pristine (001) facet of m-ZrO₂, surface O atom (bonded to 4 Zr; 2.0 Å below the surface's top heavy atom; one of 4 alike) by r2SCAN ΔSCF on r2SCAN+rVV10 geometries (remark: its lab check passed, but had no case like this; the surface is metastable, as it has a lower form) -> binding energy E_b of the oxygen 1s level with respect to the vacuum level on a scale anchored to one measured peak 535.97 eV, oxygen 1s core-electron binding energy shift (ΔCEBE) from the same level in the substrate 0.29 eV, initial-state term of ΔE_B(O 1s) relative to the substrate line 0.19 eV, screening component of the substrate-referenced oxygen 1s binding-energy shift 0.10 eV
hydroxylated (0001) slab of wurtzite ZnO (bridging OH: 5.6 nm⁻²), surface O atom (bonded to H and Zn, and to Zn of the adsorbate; donating an H bond to O; 0.5 Å above the adsorbate-free surface's top heavy atom) beside the adsorbed product of the step O-ZnEt* + H2O → O-Zn(OH)* + C2H6 (earlier: ZnEt2 binds at O-H and loses Et as C2H6), surface coverage 0.92 nm⁻² by HSE06 ΔSCF on r2SCAN+rVV10 geometries (remark: its lab check passed, but had no case like this; the slab has an unscreened polarization field; the slab's own field lowers the top's lines by roughly 0.2 eV against the substrate's; the product may have lower forms) -> binding energy E_b of the oxygen 1s level with respect to the vacuum level of the surface without adsorbates (calibrated to one measured line) 534.10 eV, oxygen 1s core-electron binding energy shift (ΔCEBE) from the same level in the substrate 0.98 eV
a-Al₂O₃ with OH coverage of 7.2 nm⁻², surface O atom (bonded to 2 Al, and to C of the adsorbate; 0.9 Å below the adsorbate-free surface's top heavy atom) beside reacted CH2 (turned into CH3 (with H from the slab, on O)), surface coverage 0.90 nm⁻² by HSE06 ΔSCF on r2SCAN+rVV10 geometries (remark: one small patch, and a learned potential made the glass; the surface is metastable, as it has a lower form; other products may be lower) -> binding energy E_b of the oxygen 1s level with respect to the vacuum level of the surface without adsorbates (calibrated to one measured line) 537.63 eV, oxygen 1s core-electron binding energy shift (ΔCEBE) from the same level in the substrate 1.64 eV
(0001)-oriented 4H-SiC with all top-layer Si atoms capped 1:1 by H, O atom (in OH; bonded to H, and to Si of the surface; donating an H bond to N) of reacted N2O (split into N2 (with no bond to the surface) and OH (with H from the slab, on Si)), surface coverage 1.02 nm⁻² by r2SCAN ΔSCF on r2SCAN+rVV10 geometries (remark: other products may be lower) -> binding energy E_b of the oxygen 1s level with respect to the vacuum level of the surface without adsorbates (calibrated to one measured line) 537.18 eV
pristine (1̄11) facet of m-HfO₂, surface O atom (bonded to 2 Hf, and to B of the adsorbate; level with the adsorbate-free surface's top heavy atom) beside reacted B2H6 (rearranged), surface coverage 0.76 nm⁻² by PBEsol ΔSCF on r2SCAN+rVV10 geometries (remark: its lab check passed, but had no case like this; other products may be lower) -> binding energy E_b of the oxygen 1s level with respect to the vacuum level of the surface without adsorbates (calibrated to one measured line) 536.33 eV, oxygen 1s core-electron binding energy shift (ΔCEBE) from the same level in the substrate 0.68 eV
OH-terminated α-cristobalite SiO₂(101) bearing 4.9 single Si–OH groups per square nanometer, O atom (bonded to O and Si of the surface) of adsorbed atomic O, surface coverage 0.61 nm⁻² by r2SCAN ΔSCF on r2SCAN+rVV10 geometries (remark: its lab check passed, but had no case like this; at best metastable, as a reacted form is lower; a bond of the surface opens; less sure, as electrons probably drifted into a level that the hole pulls down) -> binding energy E_b of the oxygen 1s level with respect to the vacuum level of the surface without adsorbates (calibrated to one measured line) 538.86 eV, oxygen 1s core-electron binding energy shift (ΔCEBE) from the same level in the substrate 0.89 eV, screening component of the substrate-referenced oxygen 1s binding-energy shift -0.35 eV
gaseous triethoxoaluminium (Al(OEt)3), O atom (bonded to C and Al; one of 3 alike), isolated gas-phase molecule by r2SCAN ΔSCF on r2SCAN+rVV10 geometries (remark: its lab check passed, but lacked some of these elements) -> binding energy E_b of the oxygen 1s level with respect to the vacuum level on a scale anchored to one measured peak 537.22 eV, shift in O 1s core ionisation energy relative to oxygen attached to 2 H in H₂O gas -2.68 eV, ΔBE_initial(O 1s) vs. O bonded to 2 H in H₂O(g) -0.76 eV, final-state effect on the O 1s core-electron binding energy shift from O bonded to 2 H in gaseous H₂O -1.92 eV
gaseous trifluoroacetic acid (CF3COOH), O atom (bonded to C), isolated gas-phase molecule by r2SCAN ΔSCF on r2SCAN+rVV10 geometries -> binding energy E_b of the oxygen 1s level with respect to the vacuum level on a scale anchored to one measured peak 539.46 eV, shift in O 1s core ionisation energy relative to oxygen attached to 2 H in H₂O gas -0.44 eV, ΔBE_initial(O 1s) vs. O bonded to 2 H in H₂O(g) 0.89 eV, final-state effect on the O 1s core-electron binding energy shift from O bonded to 2 H in gaseous H₂O -1.33 eV
gaseous bis(1-dimethylamino-2-methyl-2-propoxo)germanium (Ge(dmamp)2), O atom (bonded to C and Ge; O-C 1.41 Å, O-Ge 1.88 Å), isolated gas-phase molecule by RPBE ΔSCF on r2SCAN+rVV10 geometries -> binding energy E_b of the oxygen 1s level with respect to the vacuum level on a scale anchored to one measured peak 535.44 eV, shift in O 1s core ionisation energy relative to oxygen attached to 2 H in H₂O gas -4.46 eV
bare amorphous InGaZnO₄ substrate, O atom (in HO2; bonded to H and O, and to Zn of the surface) of reacted H2O2 (split into HO2 (on Zn) and H (on O)), surface coverage 0.86 nm⁻² by r2SCAN ΔSCF on r2SCAN+rVV10 geometries (remark: its lab check passed, but had no case like this; one small patch, and a learned potential made the glass; other products may be lower; less sure, as electrons probably drifted into a level that the hole pulls down) -> binding energy E_b of the oxygen 1s level with respect to the vacuum level of the surface without adsorbates (calibrated to one measured line) 540.08 eV, oxygen 1s core-electron binding energy shift (ΔCEBE) from the same level in the substrate 4.04 eV, screening component of the substrate-referenced oxygen 1s binding-energy shift 1.28 eV
SiO₂ film on the Si(110) substrate in model 2, mean line of the regular O atoms inside the amorphous SiO2 in a stack by HSE06 ΔSCF (remark: one small model of the interface) -> O 1s core-electron binding energy (CEBE) from the Si VBM, anchored to one measured line 532.17 eV
Al₂O₃/Ge(001), mean line of the regular O atoms inside the amorphous Al2O3 in a stack by PBEsol ΔSCF on HSE06 geometries (remark: one small model of the interface) -> O 1s core-electron binding energy (CEBE) from the Ge VBM, anchored to one measured line 531.19 eV
Ru(0001)/a-HfO₂/Ru(0001), O atom (bonded to 3 Hf at 2.11 to 2.25 Å and 2 Ru at 2.22 to 2.42 Å; 1.9 Å into the amorphous HfO2 from the electrode's outer plane) in a stack by PBEsol ΔSCF on r2SCAN geometries (remark: atoms' shifts narrowly missed their lab check; one small model of the interface; the stack has a lower, rebuilt form; the oxide's binding energies are probably too high) -> BE(O 1s) from the Fermi level after calibration against a single measured line 531.04 eV
clean W(110), O atom (in C6H15O3Si; bonded to C and Si) of reacted Si(OEt)4 (split into C6H15O3Si (on W) and C2H5O (on W)), surface coverage 0.88 nm⁻² by PBEsol ΔSCF on r2SCAN+rVV10 geometries (remark: its lab check passed, but had no case like this; other products may be lower) -> O 1s core-electron binding energy (CEBE) from E_F on a scale anchored to one measured line 531.99 eV
clean Al(111), O atom (bonded to 3 Al of the surface; one of 2 alike) of reacted O2 (split into 2 × O (on Al)), surface coverage 0.91 nm⁻² by RPBE ΔSCF on r2SCAN+rVV10 geometries (remark: its lab check passed, but had no case like this; other products may be lower) -> O 1s core-electron binding energy (CEBE) from E_F on a scale anchored to one measured line 530.92 eV
bare AlN (101̄0) substrate, O atom (bonded to C, and to Al of the surface; one of 2 alike) of intact adsorbed CO2, surface coverage 1.08 nm⁻² by PBEsol ΔSCF on r2SCAN+rVV10 geometries (remark: its lab check passed, but had no case like this) -> binding energy E_b of the oxygen 1s level with respect to the vacuum level of the surface without adsorbates (calibrated to one measured line) 537.17 eV
gaseous acetic acid (AcOH), O atom (bonded to H and C), isolated gas-phase molecule by HSE06 ΔSCF on r2SCAN+rVV10 geometries -> binding energy E_b of the oxygen 1s level with respect to the vacuum level on a scale anchored to one measured peak 540.15 eV, shift in O 1s core ionisation energy relative to oxygen attached to 2 H in H₂O gas 0.25 eV
bare RuAl(110), O atom (bonded to C; one of 2 alike) of intact adsorbed Cr(CO)6, coverage 1.00 per nm² by r2SCAN ΔSCF on r2SCAN+rVV10 geometries (remark: its lab check passed, but had no case like this; at best metastable, as a reacted form is lower; a charge-transfer final state, so the main line may lie higher) -> O 1s core-electron binding energy (CEBE) from E_F on a scale anchored to one measured line 532.00 eV
bare (010)-oriented β-Ga₂O₃ surface, O atom (in C5H7O2; bonded to C, and to Ga of the surface; one of 2 alike) of reacted acetylacetone (enol) (split into C5H7O2 (on Ga) and H (on O)), surface coverage 0.73 nm⁻² by r2SCAN ΔSCF on r2SCAN+rVV10 geometries (remark: its lab check passed, but had no case like this; the surface is metastable, as it has a lower form; other products may be lower) -> binding energy E_b of the oxygen 1s level with respect to the vacuum level of the surface without adsorbates (calibrated to one measured line) 538.30 eV, oxygen 1s core-electron binding energy shift (ΔCEBE) from the same level in the substrate 1.95 eV, initial-state term of ΔE_B(O 1s) relative to the substrate line 1.44 eV, screening component of the substrate-referenced oxygen 1s binding-energy shift 0.51 eV
bare TiN(100), O atom (bonded to C, and to Ti of the surface; O-C 1.24 Å, O-surface Ti 2.10 Å) of intact adsorbed W(CO)6, coverage 0.86 per nm² by PBEsol ΔSCF on r2SCAN+rVV10 geometries (remark: its lab check passed, but had no case like this) -> O 1s core-electron binding energy (CEBE) from E_F on a scale anchored to one measured line 531.80 eV
Mo(110)-(2×1)-O (θ = 1/2, 3-fold hollow sites), O atom (in C6H15O3Si; bonded to C and Si, and to Mo of the surface) of reacted Si(OEt)4 (split into C6H15O3Si (on Mo and O) and C2H5O (on Mo)), surface coverage 0.89 nm⁻² by RPBE ΔSCF on r2SCAN+rVV10 geometries (remark: its lab check passed, but had no case like this; other products may be lower) -> O 1s core-electron binding energy (CEBE) from E_F on a scale anchored to one measured line 532.69 eV
(0001) surface of ruthenium with every fcc hollow occupied by one hydrogen atom, O atom (bonded to Ru; one of 2 alike) of intact adsorbed RuO4, surface coverage 0.99 nm⁻² by PBEsol ΔSCF on r2SCAN+rVV10 geometries (remark: its lab check passed, but had no case like this; at best metastable, as a reacted form is lower; a charge-transfer final state, so the main line may lie higher) -> O 1s core-electron binding energy (CEBE) from E_F on a scale anchored to one measured line 529.49 eV
clean Ir(111), O atom (bonded to 3 Ir of the surface; accepting an H bond from O) of reacted H2O2 (split into H2O (on Ir) and O (on Ir)), surface coverage 0.98 nm⁻² by PBEsol ΔSCF on r2SCAN+rVV10 geometries (remark: other products may be lower) -> O 1s core-electron binding energy (CEBE) from E_F on a scale anchored to one measured line 530.69 eV
fluorinated anatase TiO2(101), with 5.2 terminal F and 5.2 bridging F per nm² by HSE06 ΔSCF on r2SCAN+rVV10 geometries (remark: its lab check passed, but had no case like this) -> BE(O 1s) relative to E_vac for interior atoms ~8 Å beneath the surface (single-line experimental calibration) 537.54 eV